{"formula": "Pt4GeSi3", "sg": "Pmc21", "xc": "GGA-PBE", "density of states N(E) averaged over approximately E_F ± 0.4 eV [states/eV per atom]": 0.264}
{"formula": "La4HfTi3O14", "sg": "R-3m", "xc": "PW91", "electron effective mass [m0]": 1.08}
{"formula": "TiNbAlC", "sg": "P-6m2", "case": "Cd substituting for Al (Cd(Al)) (next to 6 Al and 6 Nb), 1/8 substitution", "xc": "r²SCAN", "cell length a [Å]": 3.077, "c [Å]": 13.97, "⟨d_NN⟩ (dopant site, 12-fold coordination) [Å]": 3.003, "atomic volume change ΔΩ/Ω_0 [%]": 1.145}
{"formula": "BaGa4Sn", "sg": "P3m1", "case": "(11-20)-oriented surface, film thickness 4.8 Å", "xc": "DFT-LDA", "remark": "doubtful: it includes the strain energy of another functional's geometry", "surface energy per unit area [J/m2]": 0.63}
{"formula": "AgLiCl2", "sg": "R-3m", "case": "(10-10)-oriented surface, film thickness 5.4 Å", "xc": "GGA-PBEsol", "EA [eV]": 3.55}
{"formula": "Ti2SO", "sg": "Imm2", "case": "(010)-oriented surface, film thickness 12.2 Å", "xc": "GGA-PBEsol", "average nearest-neighbor distance [Å]": 2.099, "distance between the top and bottom atomic planes of the slab [Å]": 10.63, "separation of the closest pair of atoms [Å]": 1.972}
{"formula": "PaSb2", "sg": "P4/nmm", "case": "(100)-oriented surface, film thickness 8.6 Å", "xc": "r²SCAN", "EA [eV]": 4.30}
{"formula": "ZnBi2Se4", "sg": "R-3m", "case": "atomically thin sheet, 2 monolayers", "xc": "LDA+U", "ionization energy [eV]": 5.50}
{"formula": "MgHgI4", "sg": "P21/m", "case": "neutral I-on-Hg antisite defect (I(Hg)), 24-atom simulation cell, with respect to the elemental phases", "xc": "PBE+D3", "remark": "doubtful: it includes the strain energy of another functional's geometry", "defect formation enthalpy ΔH_f [eV]": 1.59}
{"formula": "body-centered cubic Nb", "case": "(110)-oriented surface, film thickness 18.7 Å", "xc": "GGA-PBE", "density of states N(E) averaged over approximately E_F ± 0.2 eV [states/eV per atom]": 1.424}
{"formula": "TaAsP", "case": "(100)-oriented film, thickness ≈ 12 Å, indices referred to the ordered cell", "xc": "GGA-PBEsol", "cell length a [Å]": 3.299, "lattice parameter b [Å]": 7.650, "average nearest-neighbor distance [Å]": 2.543, "thickness between the outermost atoms [Å]": 10.21}
{"formula": "LaSH", "sg": "P4/nmm", "case": "(100)-oriented surface, film thickness 8.1 Å", "xc": "GGA-PBE", "ionization energy [eV]": 4.16}
{"formula": "MgZnO2", "sg": "P4/mmm", "xc": "SevenNet-l3i5 (machine-learned potential)", "atomic volume [Å³/atom]": 9.9}
{"formula": "Ti2IrNiSi2", "sg": "P21/m", "xc": "GGA-PBE", "theoretical electronic band gap [eV]": 0.00}
{"formula": "ZrTaC2", "sg": "P4/mmm", "case": "neutral vacant Ta site (Va(Ta)), 32 atoms/cell", "xc": "GGA-PBE", "average outward displacement of the defect's nearest neighbors [Å]": 0.121, "largest host-atom relaxation distance [Å]": 0.155}
{"formula": "NbWS2Te2", "sg": "Cm", "xc": "r2SCAN+D3(BJ)", "cell length a [Å]": 12.99, "lattice parameter b [Å]": 3.437, "c [Å]": 5.964, "crystallographic density D_x [g/cm^3]": 7.525, "average nearest-neighbor distance [Å]": 2.525, "β (conventional cell) [deg]": 98.84}
{"formula": "GaAlAs2", "sg": "P1", "case": "Si substituting for As (site 4 of 4), 1 in 16", "xc": "PET-MAD-S 1.6 (machine-learned potential)", "energy of substitution [eV]": 1.63}
{"formula": "MgO", "sg": "F-43m", "xc": "GGA-PBE", "shear modulus (VRH average) [GPa]": 47.37, "VRH Young's modulus [GPa]": 124.8, "single-crystal elastic constant C11 [GPa]": 142.4, "single-crystal elastic constant C12 [GPa]": 100.2, "single-crystal elastic constant C44 [GPa]": 80.62, "experiment": "MgO (Fm-3m): shear modulus 129 GPa; MgO (cubic, Fm-3m): Young's modulus 320 GPa"}
{"formula": "Re2N", "sg": "P63/mmc", "case": "(10-10) surface, 7.4 Å film", "xc": "GGA-PBEsol", "WF [eV]": 5.37}
{"formula": "W2Mo3", "sg": "C2/m", "case": "(100) surface, 19.4 Å film", "xc": "EAM (force field)", "surface energy per unit area [J/m2]": 2.54}
{"formula": "YAlGe", "sg": "Cmcm", "case": "(100) surface, 8.1 Å film", "xc": "GGA-PBE", "surface energy per unit area [J/m2]": 1.13}
{"formula": "PtSn4", "sg": "Ccce", "case": "(001)-oriented surface, film thickness 9.6 Å", "xc": "GGA-PBEsol", "surface energy per unit area [J/m2]": 0.80}
{"formula": "α-cristobalite GeO2", "sg": "P41212", "case": "(001) surface, 7.2 Å film", "xc": "rSCAN", "ionization energy [eV]": 8.38}
{"formula": "Al2InP2As", "sg": "Cm", "xc": "MACE-MPA-0 (machine-learned potential)", "atomic volume [Å³/atom]": 23.3}
{"formula": "tetragonal LiH2N", "case": "C substituting for N (C(N)), C doping level: 12.5%", "xc": "r²SCAN", "cell length a [Å]": 4.960, "c [Å]": 10.26, "⟨d_NN⟩ (dopant site, 2-fold coordination) [Å]": 1.108, "atomic volume change ΔΩ/Ω_0 [%]": 2.375}
{"formula": "PdNi", "sg": "P-6m2", "xc": "GGA-PBEsol", "cell length a [Å]": 2.652, "c [Å]": 4.184}
{"formula": "TaMo", "sg": "Pm-3m", "xc": "optB88-vdW", "atomic volume [Å³/atom]": 16.8}
{"formula": "TaZrCu", "sg": "I4mm", "xc": "GGA-PBEsol", "atomic volume [Å³/atom]": 16.9}
{"formula": "In3P2As", "sg": "I4/mmm", "case": "(100)-oriented surface, film thickness 3.9 Å", "xc": "r²SCAN", "surface energy per unit area [J/m2]": 0.50}
{"formula": "huebnerite MnWO4", "case": "(001)-oriented surface, film thickness 7.5 Å", "xc": "PBE+U", "remark": "doubtful: it includes the strain energy of another functional's geometry", "surface energy per unit area [J/m2]": 0.95}
{"formula": "SnGeSi4", "sg": "P3m1", "case": "(11-20) surface, 8.1 Å film, hydrogen-capped", "xc": "DFT-LDA", "ionization energy [eV]": 4.77}
{"formula": "ReSTe", "sg": "F-43m", "xc": "r²SCAN", "remark": "doubtful: it includes the strain energy of another functional's geometry", "formation enthalpy [eV per atom]": -0.44}